[MACE-MPA-0 (machine-learned potential)] Li4Zn4As3P (space group P-43m), C substituting for P, 1 in 4: substitution energy = 3.54 eV
[PBEsol+D3(BJ)] tetragonal N4Sn3 (space group I4_1/amd), aluminum incorporated on the tin sublattice (4-fold site), site fraction 1/12 (remark: doubtful: it includes the strain energy of another functional's geometry): substitution energy = -0.74 eV
[DFT-PBE] trigonal Ge3SiSn2 (space group P3m1), gallium incorporated on the tin sublattice (next to 4 Ge), site fraction 1/8: substitution energy = -0.15 eV
[DFT (LDA)] trigonal Mg2O3Zn (space group P-3m1), nitrogen incorporated on the oxygen sublattice (next to 3 Mg and 3 Zn), +3% biaxial strain in the (0001) plane (cubic {111}), 1 in 12 substituted (remark: doubtful: it includes the strain energy of another functional's geometry): substitution energy = 4.92 eV
[DFT-PBE] Be3MgO4 (space group I-42m), Ga substituting for Mg, 1 in 8: substitution energy = 4.45 eV
[rev-vdW-DF2] Hf2S2SeTe (space group P3m1), Cl substituting for Te, 1 in 4 (remark: doubtful: it includes the strain energy of another functional's geometry): substitution energy = -1.23 eV
[DFT-PBE] In2Al5AsSb6 (space group P1), Pb substituting for Al (site 4 of 5), 1 in 10 (remark: doubtful: it includes the strain energy of another functional's geometry): substitution energy = 1.03 eV
[PBE+D3(BJ)] Hf3Zr2Se10 (space group P-3m1), Te substituting for Se (site 1 of 5), 1 in 30: substitution energy = 0.84 eV